First-principles data

Calculations on Al5 Ni3 (P4/mmm, no. 123) (+1% biaxial strain in the (001) plane) with PET-MAD-S 1.6 (machine-learned potential) yield an energy relative to the unstrained cell of 0.454 meV/atom and a mean in-plane stress, positive in tension of 0.538 GPa.

With EAM (force field), we obtain for Al3 Co1 (Pm-3m, no. 221) (+2.4% uniaxial strain along [111]) an energy relative to the unstrained cell of 3.070 meV/atom and a uniaxial stress, positive in tension of 2.773 GPa.

With PET-OMat-S (machine-learned potential), we obtain for Be1 Se2 Zn1 (P3m1, no. 156) (+3% shear strain between [1-100] and [0001]) an energy relative to the unstrained cell of 1.901 meV/atom and a shear stress of 0.980 GPa.

Calculations on Mo4 Re1 (C2/m, no. 12) (+0.5% biaxial strain in the (001) plane) with PBEsol (remark: doubtful) yield an energy relative to the unstrained cell of 0.995 meV/atom.

With PET-OMAD-S (machine-learned potential), we obtain for Al1 Ga1 N5 Sc1 Y2 (Cm, no. 8) (+0.75% uniaxial strain along [100]) an energy relative to the unstrained cell of 0.503 meV/atom and a uniaxial stress, positive in tension of 1.928 GPa.

Calculations on HfCoIr2Si4 (Pm) (+3% biaxial strain in the (001) plane, other dimensions held) with PET-MAD-S 1.6 (machine-learned potential) yield an energy relative to the unstrained cell of 28.93 meV/atom and a mean in-plane stress, positive in tension of 10.12 GPa.

Calculations on N7 Sc4 Y3 (C2/m, no. 12) (-1.2% biaxial strain in the (001) plane) with PBE yield an energy relative to the unstrained cell of 4.871 meV/atom and a mean in-plane stress, positive in tension of -4.970 GPa.

With SevenNet-l3i5 (machine-learned potential), we obtain for Al4 C1 Hf8 N3 (P-3m1, no. 164) (+3% biaxial strain in the (0001) plane) an energy relative to the unstrained cell of 21.30 meV/atom and a mean in-plane stress, positive in tension of 6.904 GPa.

With GFN1-xTB (tight binding), we obtain for Al1 Ga4 N5 (R3m, no. 160) (+2.25% shear strain between [1-100] and [0001]) an energy relative to the unstrained cell of 0.963 meV/atom and a shear stress of 1.070 GPa.

With PBE, we obtain for As1 B1 Ga1 Sb1 (Pmm2, no. 25) (+3% uniaxial strain along [100]) an energy relative to the unstrained cell of 6.538 meV/atom and a uniaxial stress, positive in tension of 3.265 GPa.

Calculations on O6 Sn1 Sr2 Ti1 (Fm-3m, no. 225) (-2.4% uniaxial strain along [110], other dimensions held) with PET-OMat-S (machine-learned potential) yield an energy relative to the unstrained cell of 6.755 meV/atom and a uniaxial stress, positive in tension of -7.075 GPa.

Calculations on As1 Ga4 Sb3 (Amm2, no. 38) (+1% uniaxial strain along [010]) with SevenNet-0+D3(BJ) (machine-learned potential) yield an energy relative to the unstrained cell of 0.367 meV/atom and a uniaxial stress, positive in tension of 0.443 GPa.